Simulation summary

r²SCAN+rVV10 predicts that RbCe2AgSe4 (space group Cmcm) has a Bader volume averaged over Rb sites of 27.4 Å3, a Bader volume averaged over Ag sites of 21.4 Å3, a Bader volume averaged over Ce sites of 21.5 Å3 and a Bader volume averaged over Se sites of 36.0 Å3.
DFT (r2SCAN) predicts that Co₂TiIn (space group Fm3̄m, cubic) has a Bader volume averaged over Co sites of 14.7 Å3, a Bader volume averaged over Ti sites of 10.1 Å3 and a Bader volume averaged over In sites of 16.5 Å3.
DFT (r2SCAN) predicts that LaMn₆Al₆ (space group Imm2, orthorhombic) has a Bader volume averaged over La sites of 21.2 Å3, a Bader volume averaged over Mn sites of 16.5 Å3 and a Bader volume averaged over Al sites of 15.3 Å3.
r²SCAN+U gives Rb₃Ag₂PuCl₉ (space group C2/m, monoclinic) a Bader volume averaged over Rb sites of 30.4 Å3, a Bader volume averaged over Ag sites of 18.5 Å3, a Bader volume averaged over Pu sites of 18.7 Å3 and a Bader volume averaged over Cl sites of 33.0 Å3.
DFT (r2SCAN) predicts that TaNbRu (space group P3m1) has a Bader volume averaged over Ta sites of 14.8 Å3, a Bader volume averaged over Nb sites of 15.0 Å3 and a Bader volume averaged over Ru sites of 19.1 Å3.
DFT (r2SCAN) predicts that SrAg₂F₆ (space group Cmcm, orthorhombic) has a Bader volume averaged over Ag sites of 16.0 Å3, a Bader volume averaged over Sr sites of 17.0 Å3 and a Bader volume averaged over F sites of 14.6 Å3.
DFT (r2SCAN) predicts that Zr₆In₂Al (space group P6̄2m, hexagonal) has a Bader volume averaged over Zr sites of 19.8 Å3, a Bader volume averaged over In sites of 29.6 Å3 and a Bader volume averaged over Al sites of 24.7 Å3.
r²SCAN+rVV10 predicts that BaGeSb (space group P6̄m2, hexagonal) has a Bader volume averaged over Ba sites of 29.3 Å3, a Bader volume averaged over Ge sites of 30.8 Å3 and a Bader volume averaged over Sb sites of 37.7 Å3.